Computed values

Calculations on an O atom (neighbours Zn at 1.93 Å (which has 4 O), Zn at 1.99 Å (4 O), Zn at 2.17 Å (4 O), In at 2.21 Å (4 O); 2.41 Å from the defect) at an O vacancy holding two H (charge +1; as two H on metals; the missing O was bonded to 2 In, 1 Ga and 1 Zn; nearest metals In at 2.1 Å, Zn at 2.2 Å, Ga at 2.3 Å, In at 2.7 Å and Zn at 3.1 Å) in amorphous InGaZnO4 with LAK on r2SCAN geometries (remark: a learned potential made the glass; the structure isn't a minimum in HSE06; this form is never the stable one in HSE06) yield a ¹⁷O isotropic hyperfine coupling constant of -51.1 MHz, a ¹⁷O HFC tensor principal value of least magnitude of -27.4 MHz, an oxygen-17 principal hyperfine parameter A of intermediate magnitude of -27.7 MHz and a largest-magnitude principal component of the oxygen-17 hyperfine interaction of -98.2 MHz.

With r2SCAN meta-GGA, we obtain for an O atom (neighbours Ga at 1.84 Å (which has 3 O), In at 2.21 Å (5 O), In at 2.32 Å (6 O), In at 2.37 Å (5 O); 2.76 Å from the defect) at an O vacancy (charge +1; the missing O was bonded to 3 In and 1 Ga; nearest metals Ga at 1.8 Å, In at 2.3 Å, In at 2.4 Å, In at 3.2 Å and In at 3.7 Å) in amorphous oxide of In and Ga in the atomic ratio 3:1 (remark: not checked against measurements; a learned potential made the glass; it may ionize in a larger cell; this form is never the stable one in HSE06) a ¹⁷O isotropic hyperfine coupling constant of -49.2 MHz, a ¹⁷O HFC tensor principal value of least magnitude of -40.8 MHz, an oxygen-17 principal hyperfine parameter A of intermediate magnitude of -40.9 MHz and a largest-magnitude principal component of the oxygen-17 hyperfine interaction of -65.9 MHz.

Calculations on an O atom (neighbours Ga at 1.84 Å (which has 4 O), Ga at 1.90 Å (5 O), Ga at 2.16 Å (4 O), Ga at 2.25 Å (5 O); 2.34 Å from the defect) at an O vacancy (charge +1; the missing O was bonded to 1 In, 2 Ga and 1 Zn; nearest metals Ga at 1.8 Å, Ga at 2.3 Å, In at 2.3 Å, Zn at 2.8 Å and Ga at 3.4 Å) in amorphous In-Ga-Zn oxide (In:Ga:Zn = 2:3:1) with r2SCAN meta-GGA (remark: not checked against measurements; a learned potential made the glass; this form is never the stable one in HSE06) yield a ¹⁷O isotropic hyperfine coupling constant of -49.3 MHz, a ¹⁷O HFC tensor principal value of least magnitude of -40.2 MHz, an oxygen-17 principal hyperfine parameter A of intermediate magnitude of -40.5 MHz and a largest-magnitude principal component of the oxygen-17 hyperfine interaction of -67.4 MHz.

Calculations on an O atom (neighbours Zn at 1.90 Å (which has 4 O), Zn at 2.06 Å (4 O), In at 2.23 Å (6 O), Zn at 2.26 Å (4 O); H at 2.28 Å; 2.28 Å from the defect) with the most spin in its sphere at interstitial H (charge 0; as H on metal; nearest metals Zn at 1.7 Å, Zn at 1.8 Å, In at 2.8 Å, Zn at 2.9 Å and Zn at 3.3 Å) in amorphous oxide of In and Zn in the atomic ratio 1:2 with r2SCAN meta-GGA (remark: a learned potential made the glass; the structure isn't a minimum in HSE06; this form is never the stable one in HSE06) yield a ¹⁷O isotropic hyperfine coupling constant of -52.0 MHz, a ¹⁷O HFC tensor principal value of least magnitude of -10.0 MHz, an oxygen-17 principal hyperfine parameter A of intermediate magnitude of -11.0 MHz and a largest-magnitude principal component of the oxygen-17 hyperfine interaction of -134 MHz.

With r2SCAN meta-GGA, we obtain for an O atom (neighbours Ga at 1.83 Å (which has 4 O), Ga at 1.86 Å (3 O), Zn at 1.99 Å (4 O); 3.2 Å from the defect) at an O vacancy holding one H (charge 0; as H on metal; the missing O was bonded to 3 Ga; nearest metals Ga at 1.8 Å, Ga at 1.8 Å, Ga at 2.0 Å, Ga at 3.5 Å and Zn at 3.5 Å) in a-In–Ga–Zn–O with cation ratio In:Ga:Zn = 1:3:2 (remark: not checked against measurements; a learned potential made the glass; it may ionize in a larger cell; this form is never the stable one in HSE06) a ¹⁷O isotropic hyperfine coupling constant of -69.5 MHz, a ¹⁷O HFC tensor principal value of least magnitude of -61.4 MHz, an oxygen-17 principal hyperfine parameter A of intermediate magnitude of -61.7 MHz and a largest-magnitude principal component of the oxygen-17 hyperfine interaction of -85.5 MHz.

With r2SCAN meta-GGA, we obtain for an O atom (neighbours Ga at 1.88 Å (which has 4 O), Ga at 1.88 Å (3 O), Ga at 1.97 Å (5 O); 2.94 Å from the defect) at an O vacancy (charge +1; the missing O was bonded to 1 In and 2 Ga; nearest metals Ga at 1.8 Å, Ga at 2.0 Å, In at 2.1 Å, Ga at 3.6 Å and Ga at 3.6 Å) in amorphous oxide of In and Ga in the atomic ratio 1:5 (remark: not checked against measurements; a learned potential made the glass; this form is never the stable one in HSE06) a ¹⁷O isotropic hyperfine coupling constant of -40.6 MHz, a ¹⁷O HFC tensor principal value of least magnitude of -30.6 MHz, an oxygen-17 principal hyperfine parameter A of intermediate magnitude of -30.9 MHz and a largest-magnitude principal component of the oxygen-17 hyperfine interaction of -60.2 MHz.

With HSE06 on r2SCAN geometries, we obtain for an O atom (neighbours Zn at 1.91 Å (which has 5 O), Zn at 2.01 Å (4 O), Zn at 2.04 Å (5 O), Zn at 2.09 Å (4 O); 2.38 Å from the defect) at interstitial H (charge 0; as H on metal; nearest metals Zn at 1.8 Å, Zn at 1.9 Å, Zn at 2.6 Å, Ga at 2.6 Å and Zn at 3.0 Å) in a-In–Ga–Zn–O with cation ratio In:Ga:Zn = 2:1:3 (remark: a learned potential made the glass; the structure isn't a minimum in HSE06; this form is never the stable one in HSE06) a ¹⁷O isotropic hyperfine coupling constant of -56.6 MHz, a ¹⁷O HFC tensor principal value of least magnitude of -38.1 MHz, an oxygen-17 principal hyperfine parameter A of intermediate magnitude of -38.1 MHz and a largest-magnitude principal component of the oxygen-17 hyperfine interaction of -93.5 MHz.

Calculations on an O atom (neighbours Ga at 1.82 Å (which has 4 O), Ga at 1.89 Å (3 O), Ga at 1.93 Å (5 O); 2.98 Å from the defect) at an O vacancy holding one H (charge 0; as H on metal; the missing O was bonded to 2 Ga and 2 Zn; nearest metals Ga at 1.6 Å, Ga at 1.7 Å, Zn at 2.1 Å, Zn at 2.4 Å and Zn at 2.9 Å) in amorphous Ga-Zn oxide (Ga:Zn = 1:1) with LAK on r2SCAN geometries (remark: not checked against measurements; a learned potential made the glass; this form is never the stable one in HSE06) yield a ¹⁷O isotropic hyperfine coupling constant of -31.9 MHz, a ¹⁷O HFC tensor principal value of least magnitude of -23.9 MHz, an oxygen-17 principal hyperfine parameter A of intermediate magnitude of -24.3 MHz and a largest-magnitude principal component of the oxygen-17 hyperfine interaction of -47.6 MHz.

Calculations on an O atom (neighbours Ga at 1.82 Å (which has 4 O), Ga at 1.85 Å (3 O), Ga at 2.18 Å (5 O); 2.17 Å from the defect) at an O vacancy holding one H (charge 0; as H on metal; the missing O was bonded to 3 Ga; nearest metals Ga at 2.2 Å, Ga at 2.4 Å, Ga at 2.6 Å, Ga at 3.1 Å and Ga at 3.3 Å) in amorphous Ga2O3 (a-Ga2O3) with LAK on r2SCAN geometries (remark: not checked against measurements; a learned potential made the glass; this form is never the stable one in HSE06) yield a ¹⁷O isotropic hyperfine coupling constant of -49.4 MHz, a ¹⁷O HFC tensor principal value of least magnitude of -38.4 MHz, an oxygen-17 principal hyperfine parameter A of intermediate magnitude of -39.5 MHz and a largest-magnitude principal component of the oxygen-17 hyperfine interaction of -70.2 MHz.

With r2SCAN meta-GGA, we obtain for an O atom (neighbours Zn at 1.99 Å (which has 4 O), Zn at 2.00 Å (4 O), In at 2.06 Å (5 O), In at 2.12 Å (5 O); 2.47 Å from the defect) at an O vacancy holding two H (charge +1; as two H on metals; the missing O was bonded to 3 In and 1 Zn; nearest metals In at 2.2 Å, In at 2.2 Å, In at 2.5 Å, Zn at 2.6 Å and In at 3.3 Å) in amorphous In-Zn oxide (In:Zn = 2:1) (remark: a learned potential made the glass; the structure isn't a minimum in HSE06; this form is never the stable one in HSE06) a ¹⁷O isotropic hyperfine coupling constant of -26.3 MHz, a ¹⁷O HFC tensor principal value of least magnitude of -6.9 MHz, an oxygen-17 principal hyperfine parameter A of intermediate magnitude of -7.3 MHz and a largest-magnitude principal component of the oxygen-17 hyperfine interaction of -64.7 MHz.

With HSE06 on r2SCAN geometries, we obtain for an O atom (neighbours Ga at 1.90 Å (which has 6 O), Ga at 1.93 Å (5 O), Ga at 2.10 Å (6 O), Zn at 2.13 Å (4 O); 2.58 Å from the defect) at interstitial H (charge 0; as H on metal; nearest metals Zn at 1.8 Å, Zn at 2.3 Å, Ga at 2.5 Å, Ga at 2.9 Å and Ga at 3.1 Å) in amorphous oxide of Ga and Zn in the atomic ratio 5:1 (remark: a learned potential made the glass; this form is never the stable one in HSE06) a ¹⁷O isotropic hyperfine coupling constant of -15.4 MHz, a ¹⁷O HFC tensor principal value of least magnitude of -4.5 MHz, an oxygen-17 principal hyperfine parameter A of intermediate magnitude of -4.6 MHz and a largest-magnitude principal component of the oxygen-17 hyperfine interaction of -37.3 MHz.

With LAK on r2SCAN geometries, we obtain for an O atom (neighbours Zn at 1.98 Å (which has 4 O), Zn at 2.00 Å (4 O), In at 2.17 Å (6 O), In at 2.22 Å (6 O); 4.87 Å from the defect) at interstitial H (charge 0; as H on metal; nearest metals Zn at 1.7 Å, Zn at 2.0 Å, Ga at 2.6 Å, Ga at 3.3 Å and In at 3.3 Å) in a-In–Ga–Zn–O with cation ratio In:Ga:Zn = 1:1:2 (remark: a learned potential made the glass; the structure isn't a minimum in HSE06; this form is never the stable one in HSE06) a ¹⁷O isotropic hyperfine coupling constant of -14.0 MHz, a ¹⁷O HFC tensor principal value of least magnitude of -3.6 MHz, an oxygen-17 principal hyperfine parameter A of intermediate magnitude of -3.7 MHz and a largest-magnitude principal component of the oxygen-17 hyperfine interaction of -34.7 MHz.